r2SCAN+rVV10 run on (2×2) phase of fcc-site O on Ir(111) at 1/4 ML coverage, Cl atom (bonded to Cl) of intact adsorbed Cl2, coverage 0.98 per nm² (remark: at best metastable, as a reacted form is lower) finished: internuclear distance of the chlorine-chlorine bond = 2.24 Å, height relative to the topmost heavy atom of the surface before adsorption = 2.6 Å